First-principles data

compound, symmetry, method, result
orthorhombic MnNaS3Zr, "Cmcm, orthorhombic", r2SCAN meta-GGA, mean Bader charge (Na) 0.89 e; mean Bader charge (Mn) 0.98 e; mean Bader charge (Zr) 1.98 e; mean Bader charge (S) -1.28 e
monoclinic Co2Sn3, "C2/c, monoclinic", r2SCAN meta-GGA, mean Bader charge (Co) -0.43 e; mean Bader charge (Sn) 0.28 e
monoclinic C6H10F6N2Si, "P2/c, monoclinic", r²SCAN+rVV10, mean Bader charge (N) -1.18 e; mean Bader charge (H) 0.36 e; mean Bader charge (Si) 3.41 e; mean Bader charge (C) 0.10 e; mean Bader charge (F) -0.86 e
hexagonal N2SiTi4Zn, "P-6m2, hexagonal", r2SCAN meta-GGA, mean Bader charge (Ti) 1.47 e; mean Bader charge (Zn) -0.95 e; mean Bader charge (Si) -1.13 e; mean Bader charge (N) -1.89 e
orthorhombic Nb3V5, "Cmmm, orthorhombic", r2SCAN meta-GGA, mean Bader charge (Nb) -0.06 e; mean Bader charge (V) 0.04 e
orthorhombic Ca3Rh4Sb4, "Immm, orthorhombic", r2SCAN meta-GGA, mean Bader charge (Ca) 1.37 e; mean Bader charge (Rh) -0.66 e; mean Bader charge (Sb) -0.37 e
Ca3Zn8In, R3m, r2SCAN meta-GGA, mean Bader charge (Ca) 1.30 e; mean Bader charge (Zn) -0.46 e; mean Bader charge (In) -0.20 e
La2NiScSe5, Cmc21, r2SCAN meta-GGA, mean Bader charge (La) 1.83 e; mean Bader charge (Ni) 0.31 e; mean Bader charge (Sc) 1.75 e; mean Bader charge (Se) -1.14 e
Sr2CeTa2N6, I4/mmm, r2SCAN meta-GGA, mean Bader charge (Sr) 1.51 e; mean Bader charge (Ce) 2.11 e; mean Bader charge (Ta) 2.45 e; mean Bader charge (N) -1.67 e
tetragonal RbSi, "I4_1/acd, tetragonal", r2SCAN meta-GGA, mean Bader charge (Rb) 0.73 e; mean Bader charge (Si) -0.73 e
orthorhombic CoNb4Pt3, "Pmm2, orthorhombic", r2SCAN meta-GGA, mean Bader charge (Nb) 1.09 e; mean Bader charge (Co) -0.60 e; mean Bader charge (Pt) -1.25 e
Fe3Ni20B6, Fm-3m, r2SCAN meta-GGA, mean Bader charge (Fe) 0.69 e; mean Bader charge (Ni) -0.02 e; mean Bader charge (B) -0.30 e